DFT results

Si(001)–Al₂O₃ interface, O atom (bonded to 3 Al at 1.76 to 1.99 Å; 2.4 Å from the defect's centre; 5.1 Å into the amorphous Al2O3 from the interface) at an O vacancy (charge 0; 6.7 Å into the amorphous Al2O3 from the interface) in a stack by r²SCAN ΔSCF on HSE06 geometries (remark: atoms' shifts narrowly missed their lab check; one small model of the interface; includes a wider rearrangement of the stack) → O 1s core-electron binding energy shift (ΔCEBE), zeroed at the interior average of the amorphous Al₂O₃ film without the defect -0.51 eV
Al₂O₃/In₀.₅Ga₀.₅As(001) stack (cation-terminated substrate), O atom (bonded to 1 Ga at 1.83 Å, 1 Al at 1.86 Å and 1 In at 2.24 Å; 1.8 Å from the defect's centre; 0.4 Å into the amorphous Al2O3 from the interface) at a Ga dangling bond (backed by two As and one O) (charge +1; 0.8 Å into the In0.5Ga0.5As from the interface) in a stack by PBEsol ΔSCF on HSE06 geometries (remark: atoms' shifts narrowly missed their lab check; one small model of the interface; the alloy is an ordered stand-in) → O 1s core-level shift relative to the same atom in the defect-free structure 0.49 eV, initial-state term of ΔEB(O 1s) relative to the same atom in the defect-free model 0.64 eV, final-state term of ΔEB(O 1s) relative to the same atom in the defect-free model -0.15 eV
In-Zn-O in the amorphous phase (In:Zn at. ratio 1:5), O atom (neighbours Zn at 1.96 Å (which has 4 O), Zn at 1.97 Å (4 O), Zn at 2.09 Å (5 O), In at 2.10 Å (5 O)), defect-free, quenched sample 4 by LAK ΔSCF on r²SCAN geometries (remark: not checked against measurements; a learned potential made the glass) → O 1s binding energy relative to the average for oxygen in the defect-free film -0.42 eV
clean NiSi(010) (Pnma setting, b the shortest axis), O atom (bonded to C; O-C 1.19 Å; one of 2 alike) of intact adsorbed dicobalt hexacarbonyl tert-butylacetylene, coverage 0.44 per nm² by PBEsol ΔSCF on r²SCAN+rVV10 geometries (remark: not checked against measurements; the thin slab distorts; the surface is metastable, as it has a lower form; partly dissociated, with a bond stretched by over 18%; a bond of the surface opens) → ΔEB(O 1s) + Φ(adsorbate-free surface), relative to gaseous Co2(CO)6(HC≡CtBu), O bonded to C -3.93 eV
clean InP(110) slab, O atom (bonded to H and O) of intact adsorbed H2O2, coverage 0.68 per nm² by PBEsol ΔSCF on r²SCAN+rVV10 geometries (remark: not checked against measurements; at best metastable, as a reacted form is lower; less sure, as electrons probably drifted into a level that the hole pulls down) → O 1s core-level shift with respect to O bound to H and another O in gaseous H₂O₂ -3.32 eV
nitrided SiO2 on the polar faces of 4H-SiC, O atom (bonded to 2 Si at 1.59 to 1.60 Å with an angle of 138°; 4.8 Å from the defect's centre; 5.1 Å into the amorphous SiO2 from the interface at the Si face (0001) of 4H-SiC) at an O vacancy (charge 0; 2.3 Å into the amorphous SiO2 from the interface at the C face (000-1) of 4H-SiC) in a stack by r²SCAN ΔSCF on HSE06 geometries (remark: atoms' shifts narrowly missed their lab check; one small model of the interface) → O 1s core-electron binding energy shift (ΔCEBE), zeroed at the interior average of the amorphous SiO₂ film without the defect -0.20 eV
orthorhombic Hf0.5Zr0.5O2(100) on amorphous SiO2, O atom (bonded to 1 H at 1.01 Å, 1 Si at 1.71 Å and 1 Zr at 2.25 Å; bonded to the added H; 0.4 Å into the amorphous SiO2 from the interface) at an O vacancy with added 2 H (charge +4; 0.4 Å into the amorphous SiO2 from the interface) in a stack by PBEsol ΔSCF on HSE06 geometries (remark: atoms' shifts narrowly missed their lab check; one small model of the interface; the alloy is an ordered stand-in; the passivant doesn't stay bonded at the defect) → O 1s core-level shift relative to the same atom in the defect-free structure 2.97 eV, initial-state term of ΔEB(O 1s) relative to the same atom in the defect-free model 2.40 eV, final-state term of ΔEB(O 1s) relative to the same atom in the defect-free model 0.57 eV
Hf₀.₅Zr₀.₅O₂ on Si(001) with an interfacial SiO₂ layer, O atom (bonded to 1 Si at 1.61 Å and 1 Zr at 1.98 Å with an angle of 145°; 4.9 Å from the defect's centre; 0.4 Å into the amorphous SiO2 from the SiO2/Hf0.5Zr0.5O2 interface nearest the channel's lower face) at interstitial H (charge -1; 2.2 Å into the amorphous SiO2 from the SiO2/Hf0.5Zr0.5O2 interface nearest the channel's lower face) in a stack by r²SCAN ΔSCF on HSE06 geometries (remark: atoms' shifts narrowly missed their lab check; one small model of the interface) → O 1s XPS chemical shift from the mean line inside the amorphous SiO₂ on the top face of the channel in the defect-free stack -1.63 eV
amorphous SiO2 on β-Ga2O3(001), O atom (bonded to 2 Si at 1.60 to 1.64 Å with an angle of 118°; 1.5 Å into the amorphous SiO2 from the interface) in a stack by HSE06 ΔSCF (remark: atoms' shifts narrowly missed their lab check; one small model of the interface; includes this model's interface dipole) → O 1s BE shift vs. the mean BE inside β-Ga₂O₃ 0.84 eV
pristine (1̄11) facet of m-HfO₂, O atom (bonded to H and O; donating an H bond to O) of intact adsorbed H2O2, coverage 0.76 per nm² by r²SCAN ΔSCF on r²SCAN+rVV10 geometries (remark: not checked against measurements; at best metastable, as a reacted form is lower; less sure, as electrons probably drifted into a level that the hole pulls down) → O 1s core-level shift with respect to O bound to H and another O in gaseous H₂O₂ -2.73 eV, final-state screening contribution to the O 1s XPS shift with respect to O bonded to H and O in gas-phase H₂O₂ -2.54 eV
Ga-Zn-O in the amorphous phase (Ga:Zn at. ratio 5:1), O atom (neighbours Ga at 1.77 Å (which has 4 O), Ga at 1.79 Å (4 O); 2.09 Å from the defect) at an O vacancy (charge +2; the missing O was bonded to 3 Ga; nearest metals Ga at 1.6 Å, Ga at 2.2 Å, Ga at 2.6 Å, Ga at 3.3 Å and Ga at 3.4 Å) by HSE06 ΔSCF on r²SCAN geometries (remark: not checked against measurements; a learned potential made the glass; includes a lasting rearrangement of the glass; without the cell's charged background, about 0.2 eV higher per unit of positive charge) → O 1s binding energy relative to the average for oxygen in the defect-free film -0.17 eV
o-phase Hf₀.₅Zr₀.₅O₂ with W(001) top and bottom electrodes, O atom (bonded to 2 Zr at 2.17 to 2.28 Å, 1 Hf at 2.21 Å and 1 La at 2.54 Å; bonded to the added La; 4.0 Å into the orthorhombic Hf0.5Zr0.5O2 from the electrode's outer plane that the polarization points towards) at La on Hf's site (2.4 Å into the orthorhombic Hf0.5Zr0.5O2 from the electrode's outer plane that the polarization points towards) in a stack by PBEsol ΔSCF on r²SCAN geometries (remark: atoms' shifts narrowly missed their lab check; one small model of the interface; the shift's zero is unsure by a few tenths of an eV) → O 1s core-level shift from the average 3–5.5 Å-from-metal line of undefected orthorhombic Hf₀.₅Zr₀.₅O₂ -0.19 eV, initial-state part of the O 1s shift (relative to the mean line 3 to 5.5 Å from the metal in the orthorhombic Hf0.5Zr0.5O2 without the defect) 0.10 eV, final-state (screening) part of the O 1s shift (relative to the mean line 3 to 5.5 Å from the metal in the orthorhombic Hf0.5Zr0.5O2 without the defect) -0.29 eV